First-principles data

Hf2TiC3 [I4/mmm], N substituting for C (next to 5 Hf and 1 Ti), 1 in 15
functional: r²SCAN
D(E) averaged from about 0.4 eV below to about 0.4 eV above EF: 0.141 states/eV per atom